When the O atom (of those within 4 Å) whose 1s level changes most at interstitial H (charge -1) in low-density a-InGaZnO4 (ρ = 5.53 g/cm³) is calculated with LAK on r²SCAN geometries (remark: such values missed their lab check; a learned potential made the glass; some sites include a lasting rearrangement of the glass; most sites probably have a lower form), the size of the quadrupole coupling C_Q of ¹⁷O (mean over the 4 sites where it's bonded to 2 In, 1 Ga and 1 Zn) is 2.75 MHz.